[GAM] columbite titanium(IV) oxide, Lu_{Ti} defect, site fraction 1/16 (remark: doubtful: the moment doesn't fit the electron count, so bands are partly filled on this k-mesh): net spin moment of the cell = 0.766 μB, largest spin moment on one atom = 0.057 μB
[SOGGA11] orthorhombic calcium zirconium trioxide, Cd_{Zr} defect, site fraction 1/8 (remark: doubtful: the moment doesn't fit the electron count, so bands are partly filled on this k-mesh): net spin moment of the cell = 1.772 μB, largest spin moment on one atom = 0.214 μB
[PBEsol+U] hexagonal InGaO3, Mo_{In} defect, site fraction 1/6: net spin moment of the cell = 3.001 μB, largest spin moment on one atom = 2.630 μB
[DFT (r2SCAN)] orthorhombic ZnSiN2 (Pna21), Ag substituting for Zn, 1 in 8: net spin moment of the cell = 1 μB, largest spin moment on one atom = 0.263 μB
[DFT-PBEsol] GaAl4N5 (#87), Hg_{Ga} defect, site fraction 1/4 (remark: doubtful: the moment doesn't fit the electron count, so bands are partly filled on this k-mesh): net spin moment of the cell = 0.629 μB, largest spin moment on one atom = 0.101 μB
[r²SCAN+rVV10] Mg6LaCu2 (#123), Mn_{Cu} defect, doped with 12.5% manganese: net spin moment of the cell = 3.51 μB, largest spin moment on one atom = 4.040 μB
[DFT-PBEsol] SrYF5 (C2/c), Cd substituting for Y, 1 in 4: net spin moment of the cell = 1 μB, largest spin moment on one atom = 0.164 μB
[DFT (LDA)] PbB4O7 (lead tetraborate) (#31), In_{Pb} defect, site fraction 1/4: net spin moment of the cell = 0.991 μB, largest spin moment on one atom = 0.444 μB
[hybrid DFT (HSE06)] B4P2AsSb (R3m), neutral P vacancy (site 2 of 2), 72-atom cell (remark: doubtful): net spin moment of the cell = 0.500 μB, largest spin moment on one atom = 0.138 μB
[hybrid DFT (HSE06)] NaGdCoWO6 (#4), Cu_{Co} defect, site fraction 1/4: net spin moment of the cell = 38 μB, largest spin moment on one atom = 6.941 μB
[AM05] TlNiGaF6 (#149), neutral Tl_{i} defect, calculated in a cell of 27 atoms: net spin moment of the cell = 5 μB, largest spin moment on one atom = 1.490 μB
[DFT (r2SCAN)] CdSiP2 (cadmium silicon diphosphide) (#122), Bi_{Cd} defect, site fraction 1/10: net spin moment of the cell = 0.926 μB, largest spin moment on one atom = 0.188 μB
[DFT (r2SCAN)] CuAu-ordered CuInS2 (P-4m2), Bi substituting for S, 1 in 16: net spin moment of the cell = 1 μB, largest spin moment on one atom = 0.199 μB
[r²SCAN+D3(BJ)] AsNbO4 (#2), neutral Nb_{i} defect, calculated in a cell of 36 atoms: net spin moment of the cell = 1 μB, largest spin moment on one atom = 0.532 μB
[DFT (r2SCAN)] Cs2SiF6 (cesium silicofluoride) (#225), B_{Si} defect, site fraction 1/4: net spin moment of the cell = 0.999 μB, largest spin moment on one atom = 0.158 μB
[DFT (r2SCAN)] Sr3CaIrO6 (#167), P_{O} defect, site fraction 1/24: net spin moment of the cell = 3 μB, largest spin moment on one atom = 0.572 μB
[WC] BaZnP2O7 (P-1), Sb substituting for Zn, 1 in 4: net spin moment of the cell = 1 μB, largest spin moment on one atom = 0.659 μB
[AK13] K2NaIrH6 (#225), Ti_{Ir} defect, site fraction 1/4: net spin moment of the cell = 1 μB, largest spin moment on one atom = 0.931 μB
[DFT-PBEsol] InGa6AlN8 (F-43m), neutral Cu interstitial, 32-atom cell (remark: doubtful): net spin moment of the cell = 0.153 μB, largest spin moment on one atom = 0.010 μB
[DFT (r2SCAN)] monoclinic lanthanum orthoniobate, Ni_{Nb} defect, site fraction 1/4: net spin moment of the cell = 5 μB, largest spin moment on one atom = 2.183 μB
[DFT (LDA)] Sr3Ca3As4P2 (#189), Si_{P} defect, site fraction 1/6 (remark: doubtful): net spin moment of the cell = 0.006 μB, largest spin moment on one atom = 0.001 μB
[DFT-PBEsol] BaNiO2 (Cmcm), Au substituting for Ni, 1 in 8 (remark: doubtful): net spin moment of the cell = 0.334 μB, largest spin moment on one atom = 0.060 μB
[DFT-PBEsol] Ba2AuInO4 (P4/mmm), neutral Ba vacancy, 32-atom cell (remark: doubtful: the moment doesn't fit the electron count, so bands are partly filled on this k-mesh): net spin moment of the cell = 1.778 μB, largest spin moment on one atom = 0.143 μB
[DFT (r2SCAN)] Li2TlSbBr6 (#148), Te_{Br} defect, site fraction 1/18: net spin moment of the cell = 1 μB, largest spin moment on one atom = 0.522 μB